Task: estimate the r²SCAN result for monoclinic Al2CoLa8 (C2/m, No. 12).
Answer: stiffness matrix element C44 16.4 GPa, stiffness matrix element C55 20.8 GPa, stiffness matrix element C66 19.8 GPa, stiffness matrix element C15 -5.0 GPa, stiffness matrix element C25 6.3 GPa and stiffness matrix element C35 -0.8 GPa

Task: estimate the r²SCAN result for orthorhombic ScLa5 (Cmmm, No. 65).
Answer: stiffness matrix element C44 23.1 GPa, stiffness matrix element C55 23.1 GPa and stiffness matrix element C66 24.9 GPa